First-principles data

| compound | symmetry | case | functional | result |
|---|---|---|---|---|
| LaAlSe2 | P21/m | - | r²SCAN | lowest Γ-point phonon frequency excluding acoustic modes (imaginary reported as negative) 64.23 cm-1; average high-frequency dielectric constant 11.68; isotropically averaged refractive index n(λ → ∞) 3.417 |
| NaGaP2Se3S3 | P1 | - | PET-OMat-S+D3(BJ) (machine-learned potential) | lowest Γ-point phonon frequency excluding acoustic modes (imaginary reported as negative) 48.06 cm-1 |
| Mg$_2$CdO$_3$ | P4/nmm | - | GGA-PBEsol | lowest Γ-point phonon frequency excluding acoustic modes (imaginary reported as negative) 71.86 cm-1; direction-averaged lattice contribution to the thermal conductivity at 300 K 6.250 W m⁻¹ K⁻¹; κ$_L$ perpendicular to c at 300 K 7.556 W m⁻¹ K⁻¹; κ$_L$ along the c axis at 300 K 3.638 W m⁻¹ K⁻¹; average κ$_L$ at 300 K (isotopically pure) 6.331 W m⁻¹ K⁻¹ |
| MgCN2 | R-3m | at 12 GPa | GGA-PBEsol | lowest Γ-point phonon frequency excluding acoustic modes (imaginary reported as negative) 295.1 cm-1 |
| Au3Cu | Pm-3m | -4.5% uniaxial strain along [111], other dimensions held | GGA-PBEsol | lowest Γ-point phonon frequency excluding acoustic modes (imaginary reported as negative) 90.88 cm-1 |
| VIrRh | P6$_3$/mmc | - | GGA-PBEsol | lowest Γ-point phonon frequency excluding acoustic modes (imaginary reported as negative) 111.8 cm-1 |
| Mo$_2$Ag$_2$Cu | I4mm | +1.6% uniaxial deformation along [001] | r²SCAN | lowest Γ-point phonon frequency excluding acoustic modes (imaginary reported as negative) 73.62 cm-1 |
| Ga4PAs3 | P-43m | - | GGA-PBEsol | lowest Γ-point phonon frequency excluding acoustic modes (imaginary reported as negative) 75.08 cm-1; direction-averaged lattice contribution to the thermal conductivity at 300 K 33.39 W m⁻¹ K⁻¹; average κ$_L$ at 300 K (isotopically pure) 33.91 W m⁻¹ K⁻¹ |
| B11 TiAg | P4/nmm | - | EAM (force field) | lowest Γ-point phonon frequency excluding acoustic modes (imaginary reported as negative) 84.35 cm-1 |
| Hf$_2$NbV$_5$S$_{12}$ | P1 | +3.6% biaxial strain parallel to (001) | MACE-MPA-0 (machine-learned potential) | lowest Γ-point phonon frequency excluding acoustic modes (imaginary reported as negative) 49.17 cm-1 |
| RbF$_2$ | I4/mmm | +3% uniaxial deformation along [100] | AM05 | lowest Γ-point phonon frequency excluding acoustic modes (imaginary reported as negative) 67.72 cm-1 |
| A15 Ti$_3$Pt | - | -2% biaxial strain parallel to (111) | MEAM (force field) | lowest Γ-point phonon frequency excluding acoustic modes (imaginary reported as negative) 105.8 cm-1 |
| FeS | P4/nmm | - | LDA | lowest Γ-point phonon frequency excluding acoustic modes (imaginary reported as negative) 264.3 cm-1 |
| Rb4SSe | P4/mmm | -1% biaxial strain in the (001) plane | PET-MAD-S 1.6+D3(BJ) (machine-learned potential) | lowest Γ-point phonon frequency excluding acoustic modes (imaginary reported as negative) 54.95 cm-1 |
| CaCuP | P6$_3$/mmc | - | AM05 | lowest Γ-point phonon frequency excluding acoustic modes (imaginary reported as negative) 106.0 cm-1 |
| SbInF$_6$ | R$\bar{3}$ | - | r²SCAN | lowest Γ-point phonon frequency excluding acoustic modes (imaginary reported as negative) 86.50 cm-1 |